DFT results

Q: What does PBEsol on r²SCAN+rVV10 geometries give for perovskite SrZrO3 with 4 Zr replaced by Sn in a supercell of 8 formula units (1 SQS cell, unstressed, sp. gr. P-1, apc ≤ bpc ≤ cpc) (remark: not checked against measurements)?
A: The average strontium Born charge along a is 2.48 e, the average Z*bb(Sr) is 2.53 e, the mean Z*cc(Sr) is 2.54 e, the average zirconium Born charge along a is 5.73 e, the average Z*bb(Zr) is 5.73 e and the mean Z*cc(Zr) is 5.72 e.

Q: What does PBEsol on r²SCAN+rVV10 geometries give for perovskite SrZrO3 with 1 Zr replaced by Ge in a supercell of 8 formula units (relaxed to zero stress, P-1 symmetry, referred to the pseudocubic cell with a ≤ b ≤ c) (remark: not checked against measurements)?
A: The average strontium Born charge along a is 2.50 e, the average Z*bb(Sr) is 2.53 e, the mean Z*cc(Sr) is 2.53 e, the average zirconium Born charge along a is 5.88 e, the average Z*bb(Zr) is 5.88 e and the mean Z*cc(Zr) is 5.88 e.